According to PBEsol on HSE06 geometries, a tin–zinc defect pair (Sn_In–Zn_Ga) in monoclinic InGaZnO₄ (space group P2/m) (+1 charge state, spin state 1/2, on the indium site having 6 bonds to oxygen averaging 2.19 Å, symmetry close to Cs, gallium and zinc arranged in rows) (remark: not a gapped ground state in this method) has a combined contribution of all gallium atoms to the net spin magnetisation of -0.01 electrons, a combined contribution of all indium atoms to the net spin magnetisation of 0.00 electrons, a combined contribution of all oxygen atoms to the net spin magnetisation of 0.90 electrons, a combined contribution of all tin atoms to the net spin magnetisation of 0.00 electrons and a combined contribution of all zinc atoms to the net spin magnetisation of 0.11 electrons.